At the HSE06 hybrid DFT level, CsRbHfCl4Br2 in No. 119 shows a V/N of 34.2 A^3/atom. At the r2SCAN meta-GGA level, CdZn3Te3S in No. 38 shows a V/N of 27.7 A^3/atom. According to MACE-MPA-0+D3(BJ) (machine-learned potential), Mg2CdZn3S6 in P3m1 has a V/N of 21.4 A^3/atom. At the DFT (PBEsol) level, HgLaScCd in No. 216 shows a V/N of 25.2 A^3/atom. At the DFT (PBEsol) level, BaIrNiCu in No. 160 shows a V/N of 20.4 A^3/atom. At the HSEsol level, Nb6VZn in No. 139 shows a V/N of 16.5 A^3/atom. At the HSE06 hybrid DFT level, Ga2C in No. 164 shows a V/N of 12.9 A^3/atom. According to SevenNet-0 (machine-learned potential), Hf3ZrTi2Au3Cu3 in Cmm2 has a V/N of 17.3 A^3/atom. At the SevenNet-0 (machine-learned potential) level, ScSnTe in No. 129 (ε_biax = -1% in the (001) plane) shows a V/N of 25.0 A^3/atom. According to rSCAN, InAl3P2As2 in No. 8 has a V/N of 22.8 A^3/atom. At the DFT (PBEsol) level, Co2NbSi2 in No. 139 shows a V/N of 12.5 A^3/atom. At the DFT (PBEsol) level, PbSnSSe in No. 160 (under 1.5 GPa) shows a V/N of 25.4 A^3/atom.